When P substituting for N (2-fold site) in KN2O2SF5 [P21/m] (1 in 8) is calculated with PET-OMAD-S+D3(BJ) (machine-learned potential), the substitutional energy is 0.47 eV.
When Cl substituting for S (next to 1 Ag and 3 Ni) in Ni6AgS8 [R-3] (1 in 16) is calculated with HSE06 (remark: doubtful: it includes the strain energy of another functional's geometry), the substitutional energy is -0.14 eV.